DFT results

monoclinic HfO2 (P2_1/c), Ag-for-Hf substitution (Ag_Hf), spin magnetic moments of 0 and 1 μB in charge states +1 and 0, respectively | r²SCAN (remark: one charge is never the lowest (negative U)) | ΔQ in the one-dimensional configuration coordinate diagram (+1/0) 4.15 amu^½ Å | max. atomic displacement, +1/0 0.63 Å